Simulation summary

amorphous Si3N4 with surface densities of 4.3 NH2 and 4.3 NH per nm², inhibitor layer of (3-aminopropyl)triethoxysilane (bound by APTES → SiC9H22NO3* + H*, opening a bond of the surface), 1.16 nm² surface unit cell by r2SCAN+rVV10 (remark: this method missed its lab check on layers' densities and losses; one patch of a glass that a learned potential made; sensitive to the site; the slab has a lower form; this layer may not form) → saturation coverage, until sites run out or further molecules gain over 0.5 eV less than the first 1.7 molecules per nm²
non-crystalline SiO2 with 4.1 surface OH groups per square nanometer, inhibitor layer of (dimethylamino)dimethyl(3,3,3-trifluoropropyl)silane (bound by SiMe2(C2H4CF3)(NMe2) + H* → SiC5H10F3* + C2H7N), 1.45 nm² surface unit cell by r2SCAN+rVV10 (remark: this method missed its lab check on layers' densities and losses; one patch of a glass that a learned potential made; the slab has a lower form) → saturation coverage, until sites run out or further molecules gain over 0.5 eV less than the first 2.1 molecules per nm²
bare (111) face of copper, inhibitor layer of butylsilane (bound by SiH3(nBu) → SiC4H11* + ½ H2), 1.48 nm² surface unit cell by optB88-vdW//r2SCAN+rVV10 (remark: r2SCAN+rVV10 missed its lab check on layers' densities and losses; a denser layer of further products may form) → saturation coverage, until sites run out or further molecules gain over 0.8 eV less than the first 6.1 molecules per nm²
non-crystalline HfO2 with 6.7 surface OH groups per square nanometer, inhibitor layer of 2,2,6,6-tetramethyl-3,5-heptanedione (enol) (bound by Hthd + OH* → C11H19O2* + H2O), 1.19 nm² surface unit cell by optB88-vdW//r2SCAN+rVV10 (remark: r2SCAN+rVV10 missed its lab check on layers' densities and losses; one patch of a glass that a learned potential made) → saturation coverage, until sites run out or further molecules gain over 1.1 eV less than the first 1.7 molecules per nm²
bare Mo(110), inhibitor layer of butyltrihydroxysilane (bound by Si(nBu)(OH)3 → SiC4H11O3* + ½ H2), 1.54 nm² cell by rev-vdW-DF2//r2SCAN+rVV10 (remark: r2SCAN+rVV10 missed its lab check on layers' densities and losses; its electronic state is in doubt) → saturation coverage, until sites run out or further molecules gain over 1.7 eV less than the first 5.2 molecules per nm²
non-crystalline Al2O3 with 7.2 surface OH groups per square nanometer, inhibitor layer of isopropanol (bound by iPrOH + OH* → C3H7O* + H2O), 1.11 nm² surface unit cell by rev-vdW-DF2//r2SCAN+rVV10 (remark: r2SCAN+rVV10 missed its lab check on layers' densities and losses; one patch of a glass that a learned potential made; the slab has a lower form) → saturation coverage, until sites run out or further molecules gain over 0.6 eV less than the first 3.6 molecules per nm²
bare TiN(100) surface, inhibitor layer of pyridine (bound by pyridine → C5H4N* + ½ H2), 1.78 nm² surface unit cell by optB88-vdW//r2SCAN+rVV10 (remark: r2SCAN+rVV10 missed its lab check on layers' densities and losses; its electronic state is in doubt) → saturation coverage, until sites run out or further molecules gain over 0.5 eV less than the first 5.0 molecules per nm²
bare (0001) face of ruthenium, inhibitor layer of butanoic acid (bound by nPrCOOH → C4H7O2* + ½ H2), 1.57 nm² surface unit cell by optB88-vdW//r2SCAN+rVV10 (remark: r2SCAN+rVV10 missed its lab check on layers' densities and losses) → saturation coverage, until sites run out or further molecules gain over 1.3 eV less than the first 6.3 molecules per nm²